Calculated properties

Ta₂NbP, (010)-oriented film, about 14 Å thick (on the ordered crystal's own axes), with V for the outermost Nb by HSE06 hybrid DFT → workfunction 4.56 eV